Calculated properties

SrCd2InGe (strontium cadmium indium germanide) (space group I4mm, No. 107)
functional: PET-OMAD-S (machine-learned potential)
energy of formation: -0.34 eV per atom